Simulation summary

Within r²SCAN ΔSCF on r²SCAN+rVV10 geometries, a surface Ru atom (bonded to H, 6 Al and 4 Ru; level with the adsorbate-free surface's top heavy atom) beside reacted SiMe3(NHSiMe3) (split into C5H16NSi2 (on Ru) and CH3 (on Ru)) on bare (110) face of RuAl (adsorption density 1.00 nm⁻²) (remark: its lab check passed, but had no case like this; other products may be lower) is found to have a core-level Ru 3d5/2 binding-energy shift (relative to the substrate's own line) of -0.15 eV, an initial-state part of the Ru 3d5/2 shift (relative to the substrate's own line) of -0.08 eV and a final-state (screening) part of the Ru 3d5/2 shift (relative to the substrate's own line) of -0.07 eV.